* wurtzite AlN (P63mc), O on N's site next to a vacancy of Al, charge +1, spin 3/2, about Cs symmetry, nucleus: Al with 4 N at 1.88 to 1.90 Å, 1.9 Å from the atom with the most spin, mean of 2 alike: r2SCAN on HSE06 geometries (remark: a state with opposed spins is lower; the ground state is unsure) aluminum-27 nuclear quadrupole coupling eQV_zz/h 4.23 MHz, Voronoi spin population of the atom -0.001 electrons
* alpha-aluminum oxide (R$\bar{3}$c), Cu$_{\mathrm{i}}$ center, charge +2, spin 1/2, about Ci symmetry, nucleus: Al with 6 O at 1.82 to 2.08 Å, 2.84 Å from the atom with the most spin, mean of 2 alike: r2SCAN on HSE06 geometries aluminum-27 nuclear quadrupole coupling eQV_zz/h -2.70 MHz, Voronoi spin population of the atom 0.000 electrons
* silicon, nearest-neighbor Al$_{\mathrm{Si}}$–B$_{\mathrm{Si}}$ pair, charge -1, spin 1/2, about C3v symmetry, nucleus: Al with 1 B at 2.28 Å and 3 Si at 2.46 Å, part of the defect, 2.28 Å from the atom with the most spin: r2SCAN on HSE06 geometries (remark: probably depends on the cell's size) aluminum-27 nuclear quadrupole coupling eQV_zz/h 2.25 MHz, Voronoi spin population of the atom 0.078 electrons